Calculated properties

compound, space group, case, functional, remark, result
ordered Mg₀.₆Hg₀.₄Te, R3m, 4 GPa, r2SCAN, -, volume 31.6 A^3/atom
ordered RbNaS₀.₅Te₀.₅, P4mm, constrained to the Cs₂Na₂STe lattice, HSE06, -, calculated band-gap energy 2.54 eV
LaYMo₂N₆, Pm, [001] axis strained uniaxially by -2.4%, PBEsol, without LO-TO splitting, highest-frequency Γ mode without LO–TO splitting 932 cm-1
K₂NiCl₄, P4/mmm, constrained to the K₂PtCl₄ lattice, r2SCAN, -, mean nearest-neighbour (NN) spacing 2.493 Å; average Ni-site bond length (4 nearest neighbors) 2.195 Å